First-principles data

Compound & Space group & System & Functional & Remark & Result \\
\hline
(11$\bar{2}$0)-oriented trigonal AgCu$_{2}$ surface & No. 164 & 6.7 Å thick & HSE06 & doubtful: it includes the strain energy of another functional's geometry & surface energy 1.1 J m⁻² \\
Co11Cu3 & P-6m2 & - & PBEsol+DMFT & - & largest lasting magnetic moment of any d shell in the paramagnetic regime 0.909 μ_B; maximum instantaneous local moment of a d shell 1.605 μ_B \\
CdZnIn4O8 & C2/m & neutral In vacancy (6-fold site), 28-atom cell, from the pure elements & HSE06 & doubtful: it includes the strain energy of another functional's geometry & defect formation enthalpy ΔH$_{f}$ 9.8 eV \\
(11$\bar{2}$0)-oriented rhombohedral NiCu$_{3}$Al surface & No. 160 & 5.2 Å thick & r2SCAN & doubtful & vacuum work function 4.2 eV \\
monoclinic HfZrVTe$_{6}$ & No. 8 & - & rVV10 & - & average nearest-neighbor distance around Zr (CN = 6) 2.916 angstrom; average nearest-neighbor distance around Hf (CN = 6) 2.897 angstrom \\
(001)-oriented tetragonal Rh$_{2}$Zn surface & No. 139 & 5.5 Å thick & v2-sregTM & - & vacuum work function 5.1 eV \\
(100)-oriented tetragonal Ba$_{2}$Ag$_{3}$Se$_{2}$S$_{2}$ surface & No. 139 & 9.5 Å thick & HSE06 & - & near-Fermi-level density of states (DOS, window half-width ≈ 0.2 eV) 0.191 states/eV per atom \\
SrNi2Ga2 & - & (001) film, about 9 Å thick (on the ordered crystal's own axes), with Rh for the outermost Ni & HSE06 & - & computed energy gap 0.0 eV \\
rhombohedral Ta$_{2}$V$_{3}$Ni & No. 166 & neutral nickel vacancy (Vac$_\text{Ni}$), 24-atom supercell, referenced to the pure elements & LDA & doubtful: it includes the strain energy of another functional's geometry & defect formation enthalpy ΔH$_{f}$ 3.4 eV \\
HfTiSi & P-62m & - & PBEsol & - & cell volume per atom 17 A^3/atom \\
hexagonal TiTa$_{2}$AlC$_{2}$ & No. 194 & aluminum-site silicon (SiAl), 1/8 substitution & PET-MAD-S 1.6 (machine-learned potential) & - & substitution energy E$_{sub}$ 0.1 eV \\
tetragonal Pb$_{8}$Se$_{3}$Te$_{5}$ & No. 115 & neutral selenium vacancy (VSe) (site 1 of 2), 32-atom supercell, referenced to the pure elements & PET-OMat-S (machine-learned potential) & - & defect formation enthalpy ΔH$_{f}$ 2.3 eV \\